First-principles data

crystal, space group, case, experiment, theory, result
Ta₅W₂Fe₆, #166, -, -, r2SCAN, ρ_calc 14.17 g/cc; energy relative to competing phases 54 meV per atom; cohesive energy per atom 6.48 eV per atom; Fermi-level density of states 0.55 per eV per atom
MoMn3As3, P-1, -, -, r²SCAN+rVV10, ρ_calc 6.92 g/cc; energy relative to competing phases 25 meV per atom; cohesive energy per atom 4.02 eV per atom; Fermi-level density of states 0.36 per eV per atom
In₂Sn₂O₅, #164, -, -, r²SCAN+rVV10, ρ_calc 7.02 g/cc; energy relative to competing phases 291 meV per atom; cohesive energy per atom 4.36 eV per atom; Fermi-level density of states 0.07 per eV per atom
Ca2Si, Fm-3m, -, "Ca2Si (PbCl2 type, Pnma): density = 2.17 g/cm³", r2SCAN, ρ_calc 1.96 g/cc; energy relative to competing phases -43 meV per atom; cohesive energy per atom 3.50 eV per atom
CsInPo2, I4/mcm, -, -, r²SCAN+rVV10, ρ_calc 6.73 g/cc; cohesive energy per atom 2.83 eV per atom
BaNi2HfO6, Pmm2, -, -, r²SCAN+U, ρ_calc 7.33 g/cc; energy relative to competing phases 63 meV per atom
BaGa₅Si₃, #2, -, -, r2SCAN, ρ_calc 4.83 g/cc; energy relative to competing phases 66 meV per atom; cohesive energy per atom 3.58 eV per atom; Fermi-level density of states 0.20 per eV per atom
LaAu₂InO₄, #13, -, -, r2SCAN, ρ_calc 9.05 g/cc; energy relative to competing phases 201 meV per atom; cohesive energy per atom 4.71 eV per atom
Y₂Mn₃Ni, #166, -, -, r2SCAN, ρ_calc 5.99 g/cc; energy relative to competing phases 59 meV per atom; cohesive energy per atom 3.90 eV per atom; Fermi-level density of states 0.84 per eV per atom
Ir₂Zn₃Sn₅, #164, -, -, r2SCAN, ρ_calc 8.70 g/cc; energy relative to competing phases 52 meV per atom; cohesive energy per atom 3.65 eV per atom; Fermi-level density of states 0.32 per eV per atom
Ce₂MnSe₄, #7, -, -, r2SCAN, ρ_calc 5.68 g/cc; cohesive energy per atom 4.88 eV per atom
SrRhAl, #129, -, -, r2SCAN, ρ_calc 4.37 g/cc; energy relative to competing phases 13 meV per atom; cohesive energy per atom 4.37 eV per atom; Fermi-level density of states 0.36 per eV per atom
CoBrF, #31, -, -, r²SCAN+rVV10, ρ_calc 4.57 g/cc; energy relative to competing phases 161 meV per atom; cohesive energy per atom 3.72 eV per atom
rock-salt RbCl, Fm-3m, no spin, "RbCl (Fm-3m): density = 2.82 g/cm³ (298 K); RbCl (NaCl structure, Fm-3m): cohesive energy = 3.17 eV per atom", r2SCAN, ρ_calc 2.78 g/cc; cohesive energy per atom 3.25 eV per atom
Ni₉Ge, #47, -, -, r2SCAN, ρ_calc 9.22 g/cc; energy relative to competing phases 85 meV per atom; cohesive energy per atom 4.59 eV per atom; Fermi-level density of states 1.13 per eV per atom
LaScSb, #139, no spin, -, r²SCAN+rVV10, ρ_calc 5.94 g/cc; cohesive energy per atom 4.77 eV per atom; Fermi-level density of states 1.268 per eV per atom
Ta₃BN, #63, -, -, r2SCAN, ρ_calc 15.04 g/cc; energy relative to competing phases 46 meV per atom; cohesive energy per atom 7.90 eV per atom; Fermi-level density of states 0.31 per eV per atom
In2Si, C2/m, no spin, -, r2SCAN, ρ_calc 5.72 g/cc; cohesive energy per atom 3.15 eV per atom; Fermi-level density of states 0.277 per eV per atom
Be₃WN₄, #26, -, -, r2SCAN, ρ_calc 6.38 g/cc; energy relative to competing phases 196 meV per atom; cohesive energy per atom 5.60 eV per atom
CuAl₃O₆, #148, -, -, r2SCAN, ρ_calc 4.57 g/cc; energy relative to competing phases 45 meV per atom; cohesive energy per atom 5.76 eV per atom
Cu2SiO5, P-1, -, -, r2SCAN, ρ_calc 3.79 g/cc; energy relative to competing phases 87 meV per atom; cohesive energy per atom 4.77 eV per atom; Fermi-level density of states 0.08 per eV per atom
BaWCu2, R-3m, -, -, r2SCAN, ρ_calc 7.68 g/cc; energy relative to competing phases 381 meV per atom; cohesive energy per atom 4.09 eV per atom; Fermi-level density of states 0.67 per eV per atom
BiGaZrO₅, #14, -, -, r²SCAN+rVV10, ρ_calc 7.37 g/cc; energy relative to competing phases 44 meV per atom; cohesive energy per atom 5.71 eV per atom
Zn2AuSbO6, Pbam, -, -, r²SCAN+rVV10, ρ_calc 7.76 g/cc; energy relative to competing phases 43 meV per atom; cohesive energy per atom 3.98 eV per atom
LiMoAsS, #186, -, -, r²SCAN+rVV10, ρ_calc 5.45 g/cc; energy relative to competing phases 50 meV per atom; cohesive energy per atom 4.28 eV per atom
CoGeS₄, #10, -, -, r²SCAN+rVV10, ρ_calc 4.31 g/cc; energy relative to competing phases 120 meV per atom; cohesive energy per atom 3.89 eV per atom; Fermi-level density of states 0.39 per eV per atom
Hf₃Fe₃GaGe₂, #189, -, -, r2SCAN, ρ_calc 10.82 g/cc; energy relative to competing phases 21 meV per atom; cohesive energy per atom 5.34 eV per atom; Fermi-level density of states 0.53 per eV per atom
C15 YCo₂, -, -, -, r2SCAN, ρ_calc 7.44 g/cc; energy relative to competing phases 51 meV per atom; cohesive energy per atom 4.61 eV per atom; Fermi-level density of states 1.05 per eV per atom
Cu₂MoTe₅, #187, -, -, r²SCAN+rVV10, ρ_calc 7.26 g/cc; energy relative to competing phases 143 meV per atom; cohesive energy per atom 3.35 eV per atom; Fermi-level density of states 0.77 per eV per atom
CuMn(CO3)2, C2/m, -, -, r²SCAN+U, ρ_calc 3.43 g/cc; energy relative to competing phases 84 meV per atom
TiNi₃Sb₄, #164, -, -, r²SCAN+rVV10, ρ_calc 8.19 g/cc; cohesive energy per atom 4.20 eV per atom; Fermi-level density of states 0.531 per eV per atom
ZrMo₂O₇, #2, -, -, r²SCAN+rVV10, ρ_calc 5.58 g/cc; energy relative to competing phases 45 meV per atom; cohesive energy per atom 6.38 eV per atom; Fermi-level density of states 0.11 per eV per atom